HSE06 + spin-orbit coupling run on Pt2PdZnO6 [Cmmm, #65], electrons finished: highest power factor over relaxation time (300 K) = 15 ×10¹⁰ W/(m K² s), highest power factor over relaxation time (600 K) = 37 ×10¹⁰ W/(m K² s), highest power factor over relaxation time (900 K) = 52 ×10¹⁰ W/(m K² s)
r²SCAN+rVV10 run on FeDy6Sb2 [P-62m, #189] finished: energy above hull = 20 meV/atom
r²SCAN run on Y12Co6Ge [Im-3] finished: mean spins by Hirshfeld partitioning (Co) = 0.80 μB
HSE06 + spin-orbit coupling run on CuAg2SbS4 [I-42m, #121] finished: undoped Seebeck coefficient with scattering by density of states (600 K) = -565 μV/K, undoped Seebeck coefficient with scattering by density of states (900 K) = -368 μV/K
r²SCAN run on ZrPt [Cmcm] finished: field gradient Vzz (Pt) = 30.0 ×10²¹ V/m², field gradient's asymmetry (Pt) = 0.39
r²SCAN + spin-orbit coupling run on GeV(BO3)2 [R-3] finished: orbital moments (spins along [1 0.50 0.08], V) = -0.027 μB
r²SCAN run on BaAg3Au2 [P6/mmm], 197Au Mössbauer spectrum finished: quadrupole splitting (Au) = -2.53 mm/s, field gradient Vzz (Au) = -23.9 ×10²¹ V/m², field gradient's asymmetry (Au) = 0.00
HSE06 run on IrSbS [Pbca, #61], P substituting for S (PS) (remark: further charges may be stable) finished: transition level above valence band (+1/-1) = 0.50 eV, transition level below conduction band (+1/-1) = 1.59 eV
r²SCAN run on WYC2 [Pnma, #62] finished: lowest plasmon = 17.44 eV, width of hyperbolic range = 0.00 eV
r²SCAN + spin-orbit coupling run on Fe2Cu2Ba3O5Se2 [I4/mmm, #139] finished: magnetic anisotropy constant = -0.26 MJ/m³, magnetic anisotropy energy = -0.19 meV per magnetic atom
r²SCAN+rVV10 run on UNd2Cs2S6 [C2/m, #12] (remark: 4f levels left out) finished: formation energy with spin-orbit coupling = -2.040 eV/atom
r²SCAN run on La2(CN2)3 [C2/m], at 300 K finished: median speed (heat carriers along the worst direction) = 1.8 km/s, median lifetime (heat carriers along the worst direction) = 11 ps
r²SCAN + spin-orbit coupling run on Pt3PdFe2 [Fddd, #70] finished: orbital moments (spins along a, Fe) = 0.074 μB, orbital moments (spins along a, Pd) = 0.000 μB, orbital moments (spins along c, Fe) = 0.077 μB, orbital moments (spins along c, Pd) = 0.006 μB
r²SCAN run on Os2ErSi2 [I4/mmm, #139] finished: field gradient Vzz (Os) = 18.0 ×10²¹ V/m², field gradient's asymmetry (Os) = 0.00, quadrupole coupling size (Os) = 374 MHz, highest NQR line (Os) = 187 MHz
HSE06 + spin-orbit coupling run on Al4Zr3C6 [R-3m, #166], holes finished: Seebeck coefficient at 300 K (doping 1e+18 per cm³) = -2 μV/K, Seebeck coefficient at 300 K (doping 1e+19 per cm³) = -2 μV/K
r²SCAN run on PtCo3 [Pmmm, #47] finished: field gradient Vzz (Pt) = 12.9 ×10²¹ V/m², field gradient's asymmetry (Pt) = 0.78
r²SCAN+rVV10 run on PuSb [P4/mmm, #123] finished: mean Bader basin volume (Pu) = 22.9 Å³, mean Bader basin volume (Sb) = 30.7 Å³
r²SCAN run on Rh2Sc2O7 [Fd-3m, #227] finished: spin wave stiffness = 280 meV Å², exchange stiffness = 1.9 pJ/m
r²SCAN+rVV10 run on NbP(001) [I4_1md] on top of TaGe2(10-10) [P6_222] (remark: the work of separation and contact potential missed their lab checks) finished: work of separation = 2.45 J/m², contact potential = 0.57 eV
r²SCAN run on Ga5Au2Ca [C2/m, #12] finished: quadrupole coupling size (Au) = 154 MHz, highest NQR line (Au) = 78.9 MHz
r²SCAN run on scheelite-type KTcO4 [I41/a], at 300 K finished: lattice thermal conductivity within one 100 nm grain (a) = 0.96 W/(m K), lattice thermal conductivity within one 100 nm grain (b) = 0.96 W/(m K), lattice thermal conductivity within one 100 nm grain (c) = 0.91 W/(m K)
r²SCAN run on Ti2Nb2Ir [I4/mmm] finished: field gradient's asymmetry (Ir) = 0.00, quadrupole coupling size (Ir) = 482 MHz, highest NQR line (Ir) = 241 MHz
r²SCAN + spin-orbit coupling run on GaCoFe4 [P4/mmm, #123] finished: orbital moments (spins along c, Ga) = -0.003 μB, orbital moments (spins along a, Ga) = -0.002 μB
r²SCAN with HSE06 band edges run on tetragonal scheelite VBiO4, Cr substituting for vanadium (Cr_V), in the growth that favours it most finished: formation energy with Fermi level at valence band top (charge +1) = -1.50 eV, formation energy with Fermi level at valence band top (charge 0) = 0.46 eV, formation energy with Fermi level at valence band top (charge -1) = 2.44 eV
HSE06 run on SnIn2MgAs4 [I-42m, #121], Mg-site vacancy (VMg) (remark: further charges may be stable) finished: transition level above valence band (+2/-2) = 0.40 eV, transition level below conduction band (+2/-2) = 0.52 eV
r²SCAN with HSE06 band edges run on Bi3Al5O12 [Ia-3d], Sn on Bi's site, in the growth that favours it most finished: formation energy with Fermi level at valence band top (charge +1) = -0.41 eV
r²SCAN+rVV10 run on HgBiTlCl6 [P-31c, #163] finished: field gradient Vzz (Hg) = 0.027 ×10²¹ V/m², field gradient's asymmetry (Hg) = 0.00, quadrupole coupling size (Hg) = 0.253 MHz, highest NQR line (Hg) = 0.126 MHz
HSE06 + spin-orbit coupling run on Cs2N3Br [P4/mbm, #127], electrons finished: highest power factor over relaxation time (300 K) = 7.7 ×10¹⁰ W/(m K² s), highest power factor over relaxation time (600 K) = 22 ×10¹⁰ W/(m K² s), highest power factor over relaxation time (900 K) = 39 ×10¹⁰ W/(m K² s)
r²SCAN run on IrNiFeTi [Pmmm, #47] finished: field gradient Vzz (Ir) = -13.3 ×10²¹ V/m², field gradient's asymmetry (Ir) = 0.13
r²SCAN + spin-orbit coupling run on Ga2Co4Y3 [C2/m, #12] finished: magnetic anisotropy constant = 0.092 MJ/m³, magnetic anisotropy energy = 0.024 meV per magnetic atom, magnetic anisotropy field = 0.60 T, magnetic hardness parameter = 0.88, bound on the energy product = 30 kJ/m³
r²SCAN run on AuCu2Pd5 [Immm, #71] finished: field gradient Vzz (Au) = -7.98 ×10²¹ V/m², field gradient's asymmetry (Au) = 0.73
r²SCAN+rVV10 run on TaAu3Te4 [P-43m, #215], 197Au Mössbauer spectrum finished: quadrupole splitting (Au) = -1.35 mm/s, field gradient Vzz (Au) = -12.8 ×10²¹ V/m², field gradient's asymmetry (Au) = 0.00